Calculated properties

| crystal | symmetry | system | functional | remark | mean outward NN displacement Δr around the defect [Å] | maximum atomic displacement in the host lattice [Å] |
|---|---|---|---|---|---|---|
| PtRhSi$_{2}$Y | P4/nmm | neutral Y vacancy, 40-atom host supercell | r2SCAN | - | -0.010 | 0.056 |
| CuIr$_{2}$Si$_{3}$Sr$_{2}$ | Amm2 | neutral Si antisite on the Cu site, 32-atom host supercell | r2SCAN | - | 0.003 | 0.041 |
| InGaAsSb | Pmm2 | neutral In-on-Ga antisite (site 3 of 3), 24-atom cell | r2SCAN | - | 0.129 | 0.131 |
| Al7P6As | R3m | neutral P vacancy (site 5 of 6), 56-atom cell | r2SCAN | - | -0.153 | 0.398 |
| CoMnNi$_{6}$ | C2/m | neutral Co vacancy, 32-atom host supercell | r2SCAN | - | -0.025 | 0.042 |
| F$_{6}$IrRb$_{2}$ | Fm$\bar{3}$m | neutral Rb vacancy, 36-atom host supercell | r2SCAN | - | 0.098 | 0.104 |
| O$_{2}$Sc$_{5}$ | P$\bar{1}$ | neutral Sc vacancy (site 3 of 3), 28-atom host supercell | r2SCAN | - | 0.188 | 0.242 |
| Mn$_{5}$Si | P$\bar{6}$2m | neutral Si antisite on the Mn site (next to 9 Mn and 3 Si), 36-atom host supercell | r2SCAN | doubtful | -0.017 | 0.100 |